When Pb incorporated on the Ga sublattice (Pb_Ga) in ordered In0.75Ga0.25As [R3m] (1 out of 4) is calculated with r2SCAN meta-GGA, the calculated gap between filled and empty levels is 0.000 eV.
When Mn incorporated on the Ru sublattice (Mn_Ru) (next to 1 Ge, 6 Ru and 6 Si) in ordered RuGe0.25Si0.75 [R3] (6.25% Mn substitution) is calculated with vdW-DF-cx (remark: doubtful: the moment doesn't fit the electron count, so bands are partly filled on this k-mesh), the calculated gap between filled and empty levels is 0.000 eV.
We ran DFT (PBE) on a neutral Cu-on-Se antisite in chalcopyrite CuGaSe2 [I-42d] (32-atom cell) (remark: doubtful: the moment doesn't fit the electron count, so bands are partly filled on this k-mesh) and found that its calculated gap between filled and empty levels is 0.000 eV.
When In4PAs2Sb [R3m] is calculated with r2SCAN meta-GGA, the calculated gap between filled and empty levels is 0.000 eV.
We ran HSE06+D3(BJ)-ATM on As2 Ga1 In2 Sb1 [P3m1] and found that its calculated gap between filled and empty levels is 0.000 eV.
We ran DFT-LDA on a neutral Ti-on-Ge antisite in TiNiGe [Pnma] (24-atom cell) and found that its calculated gap between filled and empty levels is 0.000 eV.
We ran rev-vdW-DF2 on Mg incorporated on the As sublattice (Mg_As) in As1 Bi1 O6 Ru2 [R3] (1 out of 4) and found that its calculated gap between filled and empty levels is 0.000 eV.
When Ti incorporated on the Ga sublattice (Ti_Ga) in As2 Ga1 K2 Na1 [C2/c] (1 out of 4) is calculated with r2SCAN meta-GGA, the calculated gap between filled and empty levels is 0.074 eV.
We ran r2SCAN meta-GGA on neutral interstitial Pb (Pb_i) in α-Na2MgPb (32-atom supercell) and found that its calculated gap between filled and empty levels is 0.000 eV.
When Bi incorporated on the Se sublattice (Bi_Se) (site 1 of 2) in ordered MoSSe0.5Te0.5 [P3m1] (1 out of 6) is calculated with DFT-LDA, the calculated gap between filled and empty levels is 0.000 eV.
When As incorporated on the S sublattice (As_S) (site 5 of 7) in ordered W0.5Mo0.5S1.75Te0.25 [P3m1] (1 out of 21) is calculated with r2SCAN meta-GGA, the calculated gap between filled and empty levels is 0.000 eV.
We ran DFT (PBE) on Br substituting for S in AuCu3OS [R3m] (1 in 4) and found that its calculated gap between filled and empty levels is 0.000 eV.
When a neutral Si-on-W antisite defect (Si_W) in Mo1 Si6 W2 [C222] (36-atom supercell) is calculated with r2SCAN meta-GGA, the calculated gap between filled and empty levels is 0.000 eV.
When a neutral Se-site vacancy (V_Se) (site 3 of 6) in ordered W0.5Mo0.5Se1.5Te0.5 [P3m1] (36-atom supercell) is calculated with PBE+D3(BJ), the calculated gap between filled and empty levels is 0.000 eV.
When In incorporated on the Ga sublattice (In_Ga) in Al2 Ga1 N3 [Cmc21] (1 out of 4) is calculated with DFT-LDA, the calculated gap between filled and empty levels is 2.628 eV.
We ran LAK on neutral interstitial In (In_i) in Cu7 In1 O4 [C2/m] (36-atom supercell) and found that its calculated gap between filled and empty levels is 0.000 eV.
When P incorporated on the Si sublattice (P_Si) (site 2 of 5) in Ge9 Si5 [Cm] (1 out of 15) is calculated with DFT (PBEsol) (remark: doubtful), the calculated gap between filled and empty levels is 0.000 eV.
When a neutral Se-site vacancy (V_Se) in a sheet of Hf1 S1 Se1 (36-atom supercell) is calculated with HSE06 hybrid DFT (remark: doubtful: the step to a band edge, which was taken from another method's bands, may not hold here), the calculated gap between filled and empty levels is 0.181 eV.
When Sb incorporated on the Ge sublattice (Sb_Ge) (site 4 of 9) in ordered Ge0.9Si0.1 [R3m] (1 out of 36) is calculated with GFN1-xTB (tight binding), the calculated gap between filled and empty levels is 0.000 eV.
When Ag2 O2 Pd1 [Immm] is calculated with DFT (PBE), the calculated gap between filled and empty levels is 0.000 eV.
We ran DFT (PBEsol) on Ca incorporated on the Sc sublattice (Ca_Sc) in Lu1 O7 Sc1 Si2 [C2] (1 out of 4) and found that its calculated gap between filled and empty levels is 0.000 eV.
We ran PW91 on Al incorporated on the Hg sublattice (Al_Hg) in ordered Hg0.5Zn0.5Se [R3m] (-1% biaxial strain in the (0001) plane (cubic {111}), 1 in 7 substituted) and found that its calculated gap between filled and empty levels is 0.000 eV.
When As incorporated on the S sublattice (As_S) (site 3 of 3) in ordered MoS0.75Te1.25 [Cm] (8.33% As substitution) is calculated with r2SCAN meta-GGA, the calculated gap between filled and empty levels is 0.000 eV.
When a neutral In-site vacancy (V_In) in As3 Ga1 In2 [Cm] (30-atom supercell) is calculated with PBE+D3(BJ), the calculated gap between filled and empty levels is 0.000 eV.
When a neutral Ge-on-Zr antisite defect (Ge_Zr) (site 2 of 2) in ordered ZrGe0.5Si0.5O4 [I-4] (24-atom supercell) is calculated with DFT (PBEsol), the calculated gap between filled and empty levels is 1.482 eV.
When Si incorporated on the Al sublattice (Si_Al) (next to 3 As and 1 Sb) in Al3 As1 P1 Sb1 [P3m1] (8.33% Si substitution) is calculated with r2SCAN meta-GGA, the calculated gap between filled and empty levels is 0.000 eV and the calculated widest gap near the Fermi level is 0.273 eV.
When a neutral Ga vacancy in GaAl2As3 [P3m1] (under +1% of biaxial strain in the (0001) plane ({111} on the underlying cubic axes), 54-atom cell) is calculated with HSE06 hybrid DFT, the calculated gap between filled and empty levels is 0.258 eV and the largest spin moment on one atom is 0.288 μB.
When In1 Sb1 [P3m1] is calculated with TPSS, the calculated gap between filled and empty levels is 0.000 eV.
We ran DFT (PBEsol) on a neutral In-on-Sb antisite defect (In_Sb) in As2 Ga2 In1 Sb1 [Cm] (biaxially strained by -1% in the (001) plane (ordered-cell indices), supercell of 30 atoms) (remark: doubtful: the k-points may have missed a band edge, or a crossing of bands) and found that its calculated gap between filled and empty levels is 0.029 eV.
We ran PBEsol+D3(BJ) on P incorporated on the Te sublattice (P_Te) in ordered CdSe0.5Te0.5 [R3m] (14.3% P substitution) and found that its calculated gap between filled and empty levels is 0.000 eV.
When a neutral Sb-on-As antisite defect (Sb_As) (next to 3 Al and 1 In) in ordered In0.8Al0.2As0.4Sb0.6 [Cm] (30-atom supercell) is calculated with DFT (PBEsol), the calculated gap between filled and empty levels is 0.000 eV.
We ran HSE06@PBE on neutral interstitial Br (Br_i) in Br1 Ca2 N1 [R-3m] (biaxially strained by +2.25% in the (0001) plane (ordered-cell indices), supercell of 28 atoms) and found that its calculated gap between filled and empty levels is 2.663 eV, its net spin moment of the cell is 1 μB and its largest spin moment on one atom is 0.250 μB.